Computed values

Calculations on one adsorbed niobium atom at a step with a triangular microfacet (B type) on the (111) surface of rhodium with transition-state theory on RPBE with PBEsol's prefactor (remark: the same calculation in r2SCAN+rVV10 missed its lab check on barriers; the adatom is metastable, as it's lower once it enters or rearranges the surface) yield a k_terrace per path for hopping (T = 25 °C) of 2.5e+06 s⁻¹, a k_terrace per path for hopping (T = 100 °C) of 4.1e+07 s⁻¹, a k_terrace per path for hopping (T = 250 °C) of 1e+09 s⁻¹ and a k_terrace per path for hopping (T = 400 °C) of 5.9e+09 s⁻¹.
Calculations on a single Al adatom at a B-type step on Al(111) with W in every other edge site with transition-state theory on r2SCAN+rVV10 (remark: this method missed its lab check on barriers; the added element's arrangement is assumed; only a scale, as the barrier is under 3 kT) yield a k_terrace per path for hopping (T = 25 °C) of 1.7e+12 s⁻¹, a k_terrace per path for hopping (T = 100 °C) of 1.8e+12 s⁻¹, a k_terrace per path for hopping (T = 250 °C) of 1.9e+12 s⁻¹ and a k_terrace per path for hopping (T = 400 °C) of 2e+12 s⁻¹.
Calculations on a single In adatom at a B step (with a triangular microfacet) of Cu(111) with transition-state theory on PBEsol with r2SCAN+rVV10's prefactor (remark: the same calculation in r2SCAN+rVV10 missed its lab check on barriers; only a scale, as the barrier is under 3 kT) yield a k_terrace per path for hopping (T = 25 °C) of 2.1e+11 s⁻¹, a k_terrace per path for hopping (T = 100 °C) of 2.8e+11 s⁻¹, a k_terrace per path for hopping (T = 250 °C) of 3.9e+11 s⁻¹ and a k_terrace per path for hopping (T = 400 °C) of 4.7e+11 s⁻¹.
Calculations on a single iron adatom at a close-packed step of Ag(100) with transition-state theory on RPBE with r2SCAN+rVV10's prefactor (remark: the same calculation in r2SCAN+rVV10 missed its lab check on barriers; the adatom is metastable, as it's lower once it enters or rearranges the surface) yield a k_terrace per path for hopping (T = 25 °C) of 4600 s⁻¹, a k_terrace per path for hopping (T = 100 °C) of 290000 s⁻¹, a k_terrace per path for hopping (T = 250 °C) of 3.2e+07 s⁻¹ and a k_terrace per path for hopping (T = 400 °C) of 4.3e+08 s⁻¹.
Calculations on one adsorbed indium atom at a step with a triangular microfacet (B type) on the (111) surface of iridium with transition-state theory on PBEsol with r2SCAN+rVV10's prefactor (remark: the same calculation in r2SCAN+rVV10 missed its lab check on barriers; only a scale, as the barrier is under 3 kT) yield a k_terrace per path for hopping (T = 25 °C) of 6.1e+10 s⁻¹, a k_terrace per path for hopping (T = 100 °C) of 1.1e+11 s⁻¹, a k_terrace per path for hopping (T = 250 °C) of 2.2e+11 s⁻¹ and a k_terrace per path for hopping (T = 400 °C) of 3.2e+11 s⁻¹.
With transition-state theory on PBEsol with r2SCAN+rVV10's prefactor, we obtain for a single Pd adatom at an A step (with a square microfacet) of Au(111) (remark: the same calculation in r2SCAN+rVV10 missed its lab check on barriers) a k_terrace per path for hopping (T = 25 °C) of 5.7e+09 s⁻¹, a k_terrace per path for hopping (T = 100 °C) of 1.7e+10 s⁻¹ and a k_terrace per path for hopping (T = 250 °C) of 6.2e+10 s⁻¹.
With transition-state theory on RPBE with r2SCAN+rVV10's prefactor, we obtain for a single Au adatom at an A step (with a square microfacet) of Re(0001) (remark: the same calculation in r2SCAN+rVV10 missed its lab check on barriers; only a scale, as the barrier is under 3 kT) a k_terrace per path for hopping (T = 400 °C) of 8.3e+10 s⁻¹.